{"formula": "Sr2Al2O5", "sg": "C2/m", "xc": "r²SCAN", "density [g/cm^3]": 4.476, "nearest-neighbor distance averaged over all atoms [angstrom]": 1.942, "lattice parameter along the a axis [angstrom]": 10.38, "b lattice parameter [angstrom]": 3.808, "c lattice constant [angstrom]": 5.986, "β angle of the conventional unit cell [°]": 104.2}
{"formula": "MgIrZn", "sg": "I4mm", "xc": "r²SCAN", "density [g/cm^3]": 10.53, "nearest-neighbor distance averaged over all atoms [angstrom]": 2.618, "lattice parameter along the a axis [angstrom]": 3.155, "c lattice constant [angstrom]": 8.928, "⟨d_NN⟩ (Ir site, 14-fold coordination) [angstrom]": 2.846}
{"formula": "CsLiS", "sg": "P-6m2", "xc": "PBEsol", "density [g/cm^3]": 3.585, "nearest-neighbor distance averaged over all atoms [angstrom]": 2.807, "lattice parameter along the a axis [angstrom]": 4.220, "c lattice constant [angstrom]": 5.162, "⟨d_NN⟩ (S site, 3-fold coordination) [angstrom]": 2.436}
{"formula": "Zr3RhCu2Al3", "sg": "P-62m", "xc": "r²SCAN", "density [g/cm^3]": 6.425, "nearest-neighbor distance averaged over all atoms [angstrom]": 2.603, "lattice parameter along the a axis [angstrom]": 6.557, "c lattice constant [angstrom]": 4.058, "⟨d_NN⟩ (Rh site, 9-fold coordination) [angstrom]": 2.641}
{"formula": "Cr6AlGe", "sg": "Pm-3", "xc": "r²SCAN", "density [g/cm^3]": 7.240, "nearest-neighbor distance averaged over all atoms [angstrom]": 2.340, "lattice parameter along the a axis [angstrom]": 4.553, "⟨d_NN⟩ (Cr site, 14-fold coordination) [angstrom]": 2.646}
{"formula": "CuIn2SbSe2", "sg": "I-4m2", "xc": "r²SCAN", "density [g/cm^3]": 5.671, "nearest-neighbor distance averaged over all atoms [angstrom]": 2.585, "lattice parameter along the a axis [angstrom]": 4.353, "c lattice constant [angstrom]": 17.70, "⟨d_NN⟩ (Sb site, 4-fold coordination) [angstrom]": 2.779}
{"formula": "Cu2IrAg", "sg": "Pmmm", "xc": "r²SCAN", "density [g/cm^3]": 12.90, "nearest-neighbor distance averaged over all atoms [angstrom]": 2.608, "lattice parameter along the a axis [angstrom]": 2.675, "b lattice parameter [angstrom]": 3.651, "c lattice constant [angstrom]": 5.630, "⟨d_NN⟩ (Cu site, 12-fold coordination) [angstrom]": 2.693}
{"formula": "ordered In1.5Al0.5Te3", "sg": "R3", "xc": "r²SCAN", "density [g/cm^3]": 6.043, "nearest-neighbor distance averaged over all atoms [angstrom]": 2.848, "lattice parameter along the a axis [angstrom]": 7.373, "c lattice constant [angstrom]": 19.91, "⟨d_NN⟩ (Te site, 4-fold coordination) [angstrom]": 2.953}
{"formula": "Mo2RhNi", "sg": "P4/mmm", "xc": "r²SCAN", "density [g/cm^3]": 10.69, "nearest-neighbor distance averaged over all atoms [angstrom]": 2.660, "lattice parameter along the a axis [angstrom]": 3.761, "c lattice constant [angstrom]": 3.882, "⟨d_NN⟩ (Rh site, 12-fold coordination) [angstrom]": 2.688}
{"formula": "magnesium germanium diarsenide", "sg": "Pna21", "xc": "r²SCAN", "density [g/cm^3]": 4.141, "nearest-neighbor distance averaged over all atoms [angstrom]": 2.469, "lattice parameter along the a axis [angstrom]": 7.017, "b lattice parameter [angstrom]": 8.380, "c lattice constant [angstrom]": 6.733, "⟨d_NN⟩ (As site, 4-fold coordination) [angstrom]": 2.528}
{"formula": "In2Au4PBi", "sg": "I4/mmm", "xc": "PBEsol", "density [g/cm^3]": 12.05, "nearest-neighbor distance averaged over all atoms [angstrom]": 2.680, "lattice parameter along the a axis [angstrom]": 5.580, "c lattice constant [angstrom]": 11.13, "⟨d_NN⟩ (P site, 6-fold coordination) [angstrom]": 2.696}
{"formula": "PbSn2Se3", "sg": "Immm", "xc": "r²SCAN", "density [g/cm^3]": 6.745, "nearest-neighbor distance averaged over all atoms [angstrom]": 3.008, "lattice parameter along the a axis [angstrom]": 4.289, "b lattice parameter [angstrom]": 6.072, "c lattice constant [angstrom]": 12.88, "⟨d_NN⟩ (Se site, 6-fold coordination) [angstrom]": 3.036}